As on the Si site at the (011) twin boundary in MnP-type NiSi, substituting for Si 2.0 Å from the boundary plane, one solute atom per 0.66 nm² by r²SCAN (remark: not checked against measurements) -> segregation energy relative to a substitutional site in bulk NiSi (negative = favorable segregation) -0.09 eV